Within HSEsol, tetragonal Pt₄AuNi₅ intermetallic (P4/mmm) is found to have a magnetic moment of 0.70 μ_B/atom. orthorhombic TaNbCo₃Ni₃ intermetallic (Amm2) was studied in rMS-RPBEl, where its magnetic moment equals 0.16 μ_B/atom.